A surface In atom (bonded to 3 O, and to C of the adsorbate; 0.5 Å below the adsorbate-free surface's top heavy atom) beside reacted (3-dimethylaminopropyl)dimethylindium (split into C6H15InN (on O) and CH3 (on In)) on bare amorphous InGaZnO4 (coverage 0.86 per nm²) was studied in PBEsol ΔSCF on r²SCAN+rVV10 geometries (remark: its lab check passed, but had no case like this; one small patch, and a learned potential made the glass; its calibration, in a metal, may not carry over; other products may be lower), where its In 3d5/2 XPS peak position on a binding-energy scale zeroed at the adsorbate-free surface's vacuum level and calibrated with one measured line equals 449.85 eV.